Task: estimate the r2SCAN+rVV10 result for MnNbS5 in P21/m (remark: has imaginary modes).
Answer: most imaginary phonon frequency -73 cm-1 and highest phonon frequency 540 cm-1

Task: estimate the r2SCAN+rVV10 result for ordered Sn0.5Ge0.5Te in Pnma, #62 (remark: has imaginary modes).
Answer: most imaginary phonon frequency -15 cm-1 and highest phonon frequency 186 cm-1

Task: estimate the r2SCAN result for Sr2LaGaO5 in Fmmm, #69 (remark: has imaginary modes).
Answer: most imaginary phonon frequency -99 cm-1, highest phonon frequency 740 cm-1 and highest longitudinal phonon frequency at gamma 740 cm-1

Q: What does r2SCAN+U give for SrNiF4 in Cmc2_1, #36 (remark: has imaginary modes)?
A: The most imaginary phonon frequency is -36 cm-1, the highest phonon frequency is 538 cm-1 and the highest longitudinal phonon frequency at gamma is 530 cm-1.